First-principles data

formula, symmetry, system, theory, result
MgCu2Ga3, #71, (015)-oriented surface, r²SCAN, work function 4.04 eV
La4Ir6O19, I23, neutral O vacancy, GGA-PBEsol, change of the net moment by a vacancy 0.00 μB